Computed values

At the GFN1-xTB (tight binding) level, monoclinic SiGeC$_3$ (Cm, monoclinic) shows a hole mass (harmonic mean over directions) of 0.534 m_e and an energy of mixing from Si2C3 and Ge2C3 in the Cm structure of -46.64 meV/atom.